First-principles data

## HF on hydroxyl-covered β-Ga<sub>2</sub>O<sub>3</sub>(010), terminal OH density 5.8 nm⁻², bridging OH density 5.8 nm⁻², coverage 0.73 per nm², intact
r²SCAN+rVV10 results
remark: not checked against measurements; at best metastable, as a reacted form is lower in r2SCAN+rVV10
E<sub>slab</sub>+ads − E<sub>slab</sub> − E<sub>ads</sub>,free: -0.86 eV

## free-standing ZrO<sub>2</sub> slab (parent phase: tetragonal P42/nmc, orientation: (110), cation layers: 4), indexed on a 3.6 × 3.6 × 5.2 Å cell, in-plane lattice relaxed, with areas as cut, bare, held to its symmetry
HSE06 on r²SCAN+rVV10 geometries results
remark: not checked against measurements; keeps its phase only while its symmetry is held
surface energy (mean of both faces): 1.9 J/m^2
ΔE<sub>tot</sub> w.r.t. the bulk P21/c phase: 884.7 meV per cation
magnitude of the vacuum potential step across the slab: 0.00 eV

## aluminum (Al) [Fm-3m], non-close-packed step running along [11-2] on the (111) surface, unreconstructed, one layer high
LDA on rescaled PBEsol geometries results
remark: not checked against measurements; not resolved from the numerical error
step-step interaction coefficient A (energy per unit length A/w², terrace width w): 37 meV Å

## one O atom on free-standing pristine monolayer 1H-MoS2
RPBE-D3(0) on r²SCAN+rVV10 geometries results
remark: barely checked against measurements
binding energy at the most stable site (relative to the free atom, positive if bound): 3.41 eV
energy relative to ½ O2 (at its deepest site): -0.52 eV